Zr2VS4Te2 [Cm, #8] / r²SCAN / magnetic moment per atom 0.15 μ_B/atom